Simulation summary

compound	symmetry	theory	result
Ca2Ir4Ga3Sn	P-4m2	r2SCAN	Sn 5s electron count per atom (filled states) 1.3; band center ε_5s − E_F of occupied Sn states -8.21 eV; Sn 5p electron count per atom (filled states) 2.6; band center ε_5p − E_F of occupied Sn states -4.06 eV
C10H10Cl6N2O2U	P-1	r2SCAN+rVV10 shifted to the HSE06 gap	absorption threshold for vertical transitions at α = 1 μm⁻¹ 4.62 eV; calculated energy difference ΔE (absorption onset minus band gap) 0.26 eV; absorption threshold for vertical transitions at α = 10 μm⁻¹ 4.78 eV; 589 nm absorption coefficient due to k-conserving transitions 0.00 per μm; ideal solar cell efficiency for a 0.5 μm thick absorber with direct absorption only 0.0 %
C14H17N3O4S	P-1	r2SCAN+rVV10	C 2p electron count per atom (filled states) 2.6; carbon 2p band centre (filled states only, valence band top at zero) -5.56 eV; H 1s electron count per atom (filled states) 0.6; hydrogen 1s band centre (filled states only, valence band top at zero) -5.99 eV; O 2p electron count per atom (filled states) 4.3; oxygen 2p band centre (filled states only, valence band top at zero) -4.51 eV
Y2ZnIn3	Pmm2	r2SCAN	bare Drude plasma energy 4.20 eV; minimum Drude plasma frequency over polarization directions 3.73 eV; position of the lowest plasmon resonance 12.89 eV; solar absorptivity of the opaque material 44 %; daylight transmission at 10 nm thickness 19 %; width of the energy range where the principal components of Re ε differ in sign 0.00 eV
Mg2Pd9Sn	P4/mmm	r2SCAN	volume per atom 15 A^3/atom
Ba2Bi2O5	P2_1/c	r2SCAN	electron effective mass perpendicular to the ab plane 0.45 m_0; m_e* along a 0.77 m_0; electron effective mass m_e* along the b direction 0.77 m_0
C16H28CuN2O10S4	P-1	r2SCAN+rVV10	effective mass of holes at 3° to the b-axis 9.4 m_0
Na5NpS5	C2/m	HSE06	calculated band gap 1.8 eV